{"formula": "hydrogen-terminated Al0.25Ga0.75N(0001) surface", "case": "reaction Mg(C5H5)2(g) + H* → MgC5H5* + C5H6(g) (exchange with a surface group; the molecule's C atom bonds to the surface group's H atom, and the rest of the molecule stays on the surface) at a surface Ga atom, three-quarters of the surface atoms H-terminated, A = 1.04 nm² per cell", "xc": "RPBE//r²SCAN+rVV10", "remark": "not checked against measurements; a higher saddle may lie on the way; a lower path may exist; crowded by its periodic images; one random arrangement of the alloy; other bonds change too", "activation barrier from the start of the path [eV]": 1.13, "relative energy of the transition state (zero = separated reactants) [eV]": 1.47, "barrier for the back reaction of the adsorbed products [eV]": 0.26}
{"formula": "β-Si3N4(0001) (surface coverage per nm²: 6.0 Cl, 6.0 NH)", "case": "reaction aniline → NHPh* + H* (by N-H scission, opening one of the surface's Si-N bonds), supercell area of 1.50 nm²", "xc": "HSE06-D3(BJ)//r²SCAN+rVV10", "remark": "r2SCAN+rVV10 missed its lab check on barriers; a higher saddle may lie on the way", "barrier height measured from the adsorbed state [eV]": 2.79, "ΔETS (vs. separated reactants) [eV]": 2.33}
{"formula": "α-cristobalite SiO2(101) with 4.9 single silanols per nm²", "case": "reaction O-AlMe2* + H → O-AlMe* + CH4 (ligand's removal by a hydrogen atom; following O-H* + AlMe3 → O-AlMe2* + CH4; the grafted Al is bonded to one O and one OH of the surface), 1.63 nm² cell", "xc": "rev-vdW-DF2//r²SCAN+rVV10", "remark": "not checked against measurements", "ΔE‡ (from the adsorbed state) [eV]": 0.52, "relative energy of the transition state (zero = separated reactants) [eV]": 0.41, "barrier for the back reaction of the adsorbed products [eV]": 1.72, "overall kinetic barrier for reaction and desorption (largest cumulative climb between any state and a later one) [eV]": 0.52}
{"formula": "Si(100)-(2×1), with one Cl on each dimer atom", "case": "etch step (*Si)2(*SiCl)SiCl + HCl(g) → (*Si)(*SiCl)SiCl2 + *SiH (HCl breaking the Si-Si back bond), 1.18 nm² cell", "xc": "rev-vdW-DF2//r²SCAN+rVV10", "remark": "r2SCAN+rVV10 missed its lab check on barriers", "barrier height measured from the adsorbed state [eV]": 1.53, "apparent activation barrier relative to the separated reactants [eV]": 1.39, "activation energy of the reverse reaction [eV]": 1.23, "max_(i<j) (Ej − Ei) along the reaction path [eV]": 1.53}
{"formula": "clean Mo(110) surface", "case": "reaction MoOCl4 → MoCl4* + O* at a full inhibitor layer of aniline (bound by aniline → C6H6N* + ½ H2; 2.6 per nm²), supercell area of 1.54 nm²", "xc": "r²SCAN+rVV10", "remark": "not checked against measurements; from a constrained structure, not a true saddle; the adsorbed precursor is ionized, so this holds only at about one per cell", "barrier height measured from the adsorbed state [eV]": 1.39}
{"formula": "otherwise clean Si(001)-2×1, with its top layer of Ge", "case": "reaction Cl* + H* → HCl(g) (recombinative desorption) at neighbouring atoms of two dimers in one row (Ge-Cl and Ge-H), 2.36 nm² cell", "xc": "rev-vdW-DF2//r²SCAN+rVV10", "remark": "r2SCAN+rVV10 missed its lab check on barriers", "energy barrier [eV]": 1.11, "barrier for the back reaction of the adsorbed products [eV]": 0.01, "overall kinetic barrier for reaction and desorption (largest cumulative climb between any state and a later one) [eV]": 1.50}
{"formula": "hydroxylated wurtzite ZnO(0001) with 5.6 bridging OH/nm²", "case": "reaction O-H* + InMe3 → O-InMe2* + CH4 (first ligand exchange), surface supercell of 1.08 nm²", "xc": "HSE06-D3(BJ)//r²SCAN+rVV10", "remark": "r2SCAN+rVV10 missed its lab check on barriers; the polar slab has an unscreened field", "ΔE‡ (from the adsorbed state) [eV]": 0.85, "relative energy of the transition state (zero = separated reactants) [eV]": -0.60, "barrier for the back reaction of the adsorbed products [eV]": 1.64}
{"formula": "amorphous HfO2 with 6.7 F/nm²", "case": "ligand transfer F* + SiCl4 → Cl* + SiFCl3, which hands Cl to a top Hf atom (originally bonded to 5 F and 1 O), cell area 1.19 nm²", "xc": "RPBE//r²SCAN+rVV10", "remark": "r2SCAN+rVV10 missed its lab check on barriers; one patch of a glass that a learned potential made; the surface is metastable, as it has a lower form", "barrier height measured from the adsorbed state [eV]": 0.69, "apparent activation barrier relative to the separated reactants [eV]": 1.06, "ETS − E_products(ads) [eV]": 0.67, "overall barrier height with desorption, max(Ej − Ei) for state j after state i [eV]": 1.06}
{"formula": "fully H-covered 4H-SiC(0001) with one adatom on each top Si site", "case": "reaction Si-H* + MoOCl4 → Si-Cl* + MoHOCl3, supercell area of 0.98 nm²", "xc": "HSE06-D3(BJ)//r²SCAN+rVV10", "remark": "r2SCAN+rVV10 missed its lab check on barriers; an electron probably moves on adsorption; on the hexagonally stacked one of this polytype's two terraces", "barrier height measured from the adsorbed state [eV]": 1.80}
{"formula": "Ru(0001)-(2×2)-O surface (0.25 ML, hcp sites)", "case": "reaction HfCl4 → HfCl3* + Cl* (dissociative adsorption), surface supercell of 1.01 nm²", "xc": "r²SCAN+rVV10", "remark": "this method missed its lab check on barriers", "ΔE‡ (from the adsorbed state) [eV]": 0.36, "relative energy of the transition state (zero = separated reactants) [eV]": -2.45, "activation energy of the reverse reaction [eV]": 0.23}